DFT results

HSE06 gives Cd on Ga's site next to Mn on Ga's site in wurtzite GaN (space group P63mc) (charge 0, spin 3/2, about Cs symmetry, nucleus: Ga with 4 N at 1.93 to 2.00 Å, 3.17 Å from the atom with the most spin) (remark: the isotropic part lacks core polarization) a ⁶⁹Ga principal hyperfine coupling constant (smallest in magnitude) of 16.4 MHz, a ⁶⁹Ga A-tensor eigenvalue of intermediate magnitude of 16.6 MHz and a largest-magnitude principal value of the ⁶⁹Ga hyperfine tensor of 19.0 MHz.

HSE06 gives Be on Ga's site next to F on O's site in β-Ga2O3 (space group C2/m) (charge +1, spin 1/2, on the Ga site with 4 O at a mean 1.84 Å and the O site with 3 Ga at a mean 1.91 Å, about C1 symmetry, nucleus: Ga with 4 O at 1.81 to 1.93 Å, 1.93 Å from the atom with the most spin) (remark: the isotropic part lacks core polarization) a ⁶⁹Ga principal hyperfine coupling constant (smallest in magnitude) of -65.6 MHz, a ⁶⁹Ga A-tensor eigenvalue of intermediate magnitude of -67.6 MHz and a largest-magnitude principal value of the ⁶⁹Ga hyperfine tensor of -70.3 MHz.